* N2 O2 Te3 in C2/c: rVV10 ρ_calc 5.665 g/cm^3, average nearest-neighbor distance 1.992 Å, a 19.46 Å, lattice parameter b 3.838 Å, cell length c 6.957 Å, conventional unit-cell parameter β 92.20 deg
* O1 S5 Ti4 in C2: PBEsol ρ_calc 3.878 g/cm^3, average nearest-neighbor distance 2.226 Å, a 5.726 Å, lattice parameter b 10.18 Å, cell length c 5.717 Å, conventional unit-cell parameter β 109.0 deg
* B2 Ba1 Ca1 O5 in C2: r2SCAN ρ_calc 3.802 g/cm^3, average nearest-neighbor distance 1.609 Å, a 6.871 Å, lattice parameter b 9.368 Å, cell length c 3.788 Å, conventional unit-cell parameter β 92.06 deg; vs expt.: B2 Ba1 Ca1 O5 (P21/c): density 3.759 g/cm³ (single crystal, calculated from X-ray cell, X-ray diffraction)
* CrCu3 in Fm-3m: r2SCAN (remark: not the ground state) ρ_calc 8.086 g/cm^3, average nearest-neighbor distance 2.529 Å, a 5.841 Å, mean bond length between the Cr site and its 8 nearest neighbours 2.529 Å
* Ag1 Sn2 in I4/mcm: PBEsol ρ_calc 8.328 g/cm^3, average nearest-neighbor distance 2.944 Å, a 6.932 Å, cell length c 5.731 Å, mean bond length between the Sn site and its 15 nearest neighbours 3.399 Å
* Cd4 S1 Se2 Te1 in Pm: HSE06 ρ_calc 5.387 g/cm^3, average nearest-neighbor distance 2.626 Å, a 7.135 Å, lattice parameter b 4.374 Å, cell length c 7.577 Å, conventional unit-cell parameter β 90.01 deg
* Mg6In2C in P4/mmm: r2SCAN ρ_calc 3.603 g/cm^3, average nearest-neighbor distance 2.573 Å, a 4.450 Å, cell length c 9.017 Å, mean bond length between the C site and its 6 nearest neighbours 2.211 Å
* Pb1 Sn4 Te5 in C2/m: r2SCAN ρ_calc 6.675 g/cm^3, average nearest-neighbor distance 3.182 Å, a 15.02 Å, lattice parameter b 4.527 Å, cell length c 11.10 Å, conventional unit-cell parameter β 119.5 deg
* As1 Cd1 P1 Sr2 in P21/m: HSE06 ρ_calc 4.572 g/cm^3, average nearest-neighbor distance 2.798 Å, a 7.089 Å, lattice parameter b 4.470 Å, cell length c 9.055 Å, conventional unit-cell parameter β 94.81 deg
* MoIr4Al3 in P4/mmm: r2SCAN ρ_calc 13.97 g/cm^3, average nearest-neighbor distance 2.635 Å, a 4.047 Å, cell length c 6.860 Å, mean bond length between the Ir site and its 8 nearest neighbours 2.653 Å
* Cs1 Ir1 S2 in R3m: r2SCAN ρ_calc 7.170 g/cm^3, average nearest-neighbor distance 2.652 Å, a 3.748 Å, cell length c 22.23 Å, mean bond length between the Cs site and its 16 nearest neighbours 3.705 Å
* InCu2Sb in R-3m: r2SCAN ρ_calc 7.808 g/cm^3, average nearest-neighbor distance 2.690 Å, a 4.097 Å, cell length c 15.96 Å, mean bond length between the Cu site and its 6 nearest neighbours 2.715 Å
* Pd1 V1 in Pmma: PBEsol ρ_calc 9.579 g/cm^3, average nearest-neighbor distance 2.643 Å, a 4.322 Å, lattice parameter b 2.652 Å, cell length c 4.760 Å, mean bond length between the Pd site and its 12 nearest neighbours 2.686 Å
* Nb1 S2 Te2 W1 in P-6m2: r2SCAN+rVV10 ρ_calc 7.382 g/cm^3, average nearest-neighbor distance 2.605 Å, a 3.427 Å, cell length c 13.18 Å, mean bond length between the Nb site and its 6 nearest neighbours 2.499 Å
* Mg2 O8 Sn1 W1 Zn2 in C2/m: r2SCAN ρ_calc 6.316 g/cm^3, average nearest-neighbor distance 1.984 Å, a 10.50 Å, lattice parameter b 6.015 Å, cell length c 6.343 Å, conventional unit-cell parameter β 126.8 deg
* Be4 Hg1 S5 in R3m: r2SCAN ρ_calc 4.034 g/cm^3, average nearest-neighbor distance 2.129 Å, a 3.548 Å, cell length c 44.95 Å, mean bond length between the Be site and its 4 nearest neighbours 2.141 Å